crystal & space group & theory & bulk modulus [GPa] \\
\hline
Mg4CdTe5 & I-4 & r2SCAN+rVV10 & 39 \\
WC-type HfS & - & r²SCAN & 160 \\
MnPt2Se6 & C2/m & r²SCAN & 27 \\
Sc$_{7}$Pd$_{2}$Te$_{2}$ & Imm2, #44 & r²SCAN & 78 \\
Cs$_{2}$AsTe$_{3}$ & P2$_{1}$/c, #14 & r2SCAN+rVV10 & 15 \\
Co2B & I4/mcm & r²SCAN & 281 \\
MAX-phase V$_{2}$GaC & - & r²SCAN & 189 \\
Cu$_{2}$ZnGeTe$_{3}$S & Cm, #8 & r2SCAN+rVV10 & 63 \\
CsP$_{3}$O$_{8}$ & P$\bar{3}$, #147 & r²SCAN & 51 \\
BiAuSe & Pca2$_{1}$, #29 & r2SCAN+D4 & 34 \\
Hf$_{3}$ZrN & Cm, #8 & r2SCAN+rVV10 & 140 \\
MnFeAl4 & P4/mmm & r²SCAN & 116 \\
Sc$_{2}$SiI$_{2}$ & R$\bar{3}$m, #166 & r²SCAN & 21 \\
NbPtGe & Pnma, #62 & r²SCAN & 204 \\
K$_{2}$WSe$_{4}$ & Pnma, #62 & r2SCAN+rVV10 & 19 \\
ordered Mg$_{0.5}$Hg$_{0.5}$Ag & I$\bar{4}$m2, #119 & r²SCAN & 80 \\